Q: What does r2SCAN+rVV10 give for a surface Hf atom (bonded to 6 O, and to Cl of the adsorbate; 1.1 Å below the adsorbate-free surface's top heavy atom) beside reacted SiMe3Cl (split into C3H9Si (on O) and Cl (on Hf)) on bare monoclinic-phase HfO2 (001) substrate (coverage 0.95 per nm²) (remark: the surface is metastable, as it has a lower form; other products may be lower)?
A: The shortest bond length Hf-O is 1.99 Å, the longest bond length Hf-O is 2.52 Å and the bond length Hf-Cl (to the adsorbate) is 2.94 Å.